Formula  Space group  Theory  Energy of mixing from LaVO4 and YVO4 in the I41/amd structure [meV/atom]
tetragonal LaYV2O8  I-4m2  DFT (LDA)  18.69